Simulation summary

Li3MgZn6Al2 (space group R3m) / r2SCAN meta-GGA (remark: doubtful) / energy of mixing from Mg2Zn3Al and Li2Zn3Al in the R-3m structure: -16.51 meV/atom